DFT results

When Au on Si's site next to interstitial Na in diamond cubic Si (Fd-3m) (charge -2, atom: Na with 9 Si at 2.52 to 2.76 Å and 1 Au at 2.55 Å, part of the defect) is calculated with HSE06 ΔSCF on r2SCAN geometries (remark: such values missed their lab check, which had only other elements; one k-point can split like atoms by about 0.3 eV), the Na 1s BE shift referenced to the Na_i defect with charge +1 is -1.71 eV.